Calculated properties

tetragonal BaAuZnGa₂(100) slab [I4̄m2], 4.6 Å thick film by PBEsol -> surface energy 0.81 J/m2
monoclinic Ni₅PdC₂ [C2] by PBEsol -> density of states within about 0.4 eV of the Fermi level 0.588 states/eV per atom, energy of mixing from Ni3C and Pd3C in the R-3c structure 30.47 meV/atom